Q: What does r2SCAN+rVV10 give for the reaction SiH4(g) + Cl* → H* + SiH3Cl(g) (exchange with a surface group; the two bonds swap partners) at a surface Si atom on Cl-covered Si(001)-2×1, with one Ge atom just under the site (2.36 nm² cell)?
A: The change in activation energy on including ZPE, with the adsorbed state as the initial state is 0.01 eV, the zero-point energy correction to the transition-state energy relative to the separated reactants is 0.04 eV, the zero-point correction to E<sub>ads</sub> before reaction is 0.03 eV and the zero-point energy correction to the reaction energy from the separated reactants to the separated products is 0.03 eV.

Q: What does r2SCAN+rVV10 give for the reaction H* + H* → H2(g) (recombinative desorption) at the two atoms of one dimer (Ge-H and Ge-H) on H-terminated Ge(001)-(2×1) under +1.5% in-plane strain (2.64 nm² supercell)?
A: The zero-point correction to the activation barrier is -0.12 eV and the zero-point energy correction to the reaction energy to the separated products is -0.13 eV.

Task: estimate the r2SCAN+rVV10 result for the etch step (*Si)SiCl3 + Cl(g) → *Si• + SiCl4(g) (Cl• breaking the last Si-Si back bond; once the site has reacted with 2 Cl2) on Cl-terminated Si(100)-(2×1), one Cl per dimer atom (1.18 nm² supercell) (remark: includes the strain of a crowded layer).
Answer: ZPE(TS) − ZPE(adsorbed state) -0.01 eV

Task: estimate the r2SCAN+rVV10 result for the reaction O-MoCl4* + N2H4 → O-MoCl3(NHNH2)* + HCl (co-reactant's ligand exchange; following O-H* + MoCl5 → O-MoCl4* + HCl; the grafted Mo is bonded to one O of the surface) on α-cristobalite SiO<sub>2</sub>(101) with 4.9 single Si-OH groups per nm² (1.63 nm² supercell).
Answer: change in activation energy on including ZPE, with the adsorbed state as the initial state -0.12 eV, zero-point energy correction to the transition-state energy relative to the separated reactants 0.01 eV, zero-point correction to E<sub>ads</sub> before reaction 0.13 eV and zero-point energy correction to the reaction energy from the separated reactants to the separated products -0.11 eV